DFT results

| Crystal | Symmetry | Case | Theory | Remark | Result |
|---|---|---|---|---|---|
| Ge4La2MgRh3 | P-4m2 | - | optB88-vdW | - | average DOS within approximately ±0.4 eV of the Fermi level 0.612 states/eV per atom |
| NaCdSb | P4/nmm | neutral Cd-on-Sb antisite, 24-atom cell | SCAN+rVV10 | - | calculated HOMO-LUMO energy gap ΔEHL 0.000 eV |
| PuS | Fm-3m | - | rMS-RPBEl | - | average DOS within approximately ±0.4 eV of the Fermi level 2.784 states/eV per atom; spin polarisation of the electronic states near the Fermi level 91.47 %; maximum local spin moment 5.445 Bohr magnetons |
| AsGeLa2Ni2 | P-6m2 | point defect Ge_i^{0}, 24-site supercell | HSE06 | - | average DOS within approximately ±0.4 eV of the Fermi level 0.335 states/eV per atom |
| CuGeNO | Pmc21 | - | PBEsol | - | electron effective mass m* 0.52 m_0 |
| (001)-oriented AgS2 surface | Pa-3 | 6.1 Å thick film | LDA | doubtful: it includes the strain energy of another functional's geometry | surface energy σ 0.48 J m-2 |
| (10-10)-oriented LaNiP2Sc surface | P63mc | 10.4 Å thick film | HSE06 | doubtful: it includes the strain energy of another functional's geometry | surface energy σ 1.92 J m-2 |
| Ag3PTe4 | Pmn21 | (100) surface, 8.7 Å film | GAM | - | E_vac − E_CBM 3.36 eV |
| Cu2LaSb2 | Cmme | point defect As_Sb (5-fold site), 1/12 substitution | r²SCAN | - | substitutional energy -0.28 eV |
| (10-10)-oriented CuZn6Zr2 surface | P-3m1 | 9.3 Å thick film | HSE06 | - | calculated energy band gap 0.00 eV |
| tetragonal N3Nb4 | - | point defect Mn_Nb (5-fold site), 1/20 substitution | HSE06 | doubtful: it includes the strain energy of another functional's geometry | substitutional energy 1.36 eV |
| (11-20)-oriented ordered Mg0.5Cd0.25Zn0.25Te surface | R3m | 9.0 Å thick film | HISS | - | calculated energy band gap 3.15 eV |
| AuPtTi6 | Pm-3 | point defect V_Ti^{0}, 32-site supercell | HSE06 | - | average DOS within approximately ±0.4 eV of the Fermi level 0.753 states/eV per atom |
| (100)-oriented Nb2TaW8 surface | C2/m | 7.8 Å thick film | HSE06 | - | average DOS within approximately ±0.2 eV of the Fermi level 0.673 states/eV per atom |
| ordered In1.5Al0.5O3 | P-6m2 | point defect V_O^{0} (next to 3 Al), relative to the pure elements, supercell of 30 atoms | r2SCAN+D3(BJ)-ATM | - | formation energy E_f 6.21 eV |
| Mo7Nb4PbTi4 | Cmmm | intermediate defect pair | PBEsol | doubtful | pair interaction energy E_int (negative values indicate attraction) -0.007 eV |